DFT results

Calculations on YMn3(BO3)4 [R3] (calculated at 600 K) with r2SCAN+U yield a phonon frequency below which 50% of the heat is carried of 81 1/cm and a phonon frequency below which 90% of the heat is carried of 264 1/cm.

Calculations on electrons in Cu2ZnSiSe4 [I-42m] with r2SCAN+SOC (remark: The undoped crystal's own electrons and holes change the coefficient by 10 μV/K or more up to 10¹⁸ per cm³ at 900 K, and the second set's often at heavier doping and lower temperature too. Those values hang on the gap, and on giving electrons and holes the same relaxation time. r2SCAN usually makes a gap too narrow. HSE06 gives these bands a gap of 1.50 eV) yield a thermopower S with 1e+18 carriers/cm³ at 300 K of -235 μV K⁻¹, a thermopower S with 1e+19 carriers/cm³ at 300 K of -85 μV K⁻¹ and a thermopower S with 1e+20 carriers/cm³ at 300 K of -47 μV K⁻¹.